Simulation summary

| compound | symmetry | system | method | computed smallest direct gap [eV] | lab value |
|---|---|---|---|---|---|
| NbAg₃Se₄ | No. 215 | - | TASK | 2.119 | - |
| MgAgAs-type SnAuSc | - | at a pressure of 8 GPa | AM05 | 1.568 | - |
| PbBr₃ | No. 12 | under +3.38% shear between [100] and [010] | HLE16 | 2.127 | - |
| GaInO₃ | No. 161 | +1.5% biaxial (0001) strain at constant perpendicular cell length | HSE06 hybrid DFT | 3.239 | unstrained GaInO3 (β-Ga2O3 type, C2/m): band gap = 3.3 eV (approximate) |